Computed values

Crystal	Symmetry	System	Theory	Result
HfGeO4	I41/amd	temperature: 300	r2SCAN	highest principal lattice thermal conductivity (LTC) at 300 K from an r2SCAN phonon BTE calculation 14.35 W/mK; isotropic average of the lattice thermal conductivity tensor at 300 K without isotopic disorder (phonon Boltzmann equation, r2SCAN meta-GGA) 13.05 W/mK; four-phonon contribution to the total scattering rate of heat-carrying phonons at 300 K (BTE, r2SCAN) 4.1 %; r2SCAN BTE mean free path Λ50 at 50% thermal conductivity accumulation at 300 K 49.2 nm; κ_lat along the a axis at 300 K from the phonon Boltzmann equation in r2SCAN 12.26 W/mK; lattice thermal conductivity along the b axis at 300 K (BTE, r2SCAN) 12.26 W/mK
Zn5Ga12O2N14	Pnnm	(010) surface	r2SCAN	VBM depth below vacuum 4.86 eV
CoNi6Cu	P4/mmm	-	r2SCAN	D_calc 9.25 g/cm³; E_hull (compound itself excluded from the hull) 23 meV/atom; cohesion energy 4.55 eV/atom; electronic density of states at the Fermi level N(EF) 0.94 per eV per atom
HfIr6InB	F-43m	-	r2SCAN, with independent particles	optical constant k of the film at 193 nm 2.17; real part of the film's complex refractive index at 193 nm 2.05; thickness needed to block 193 nm light to OD 3 48 nm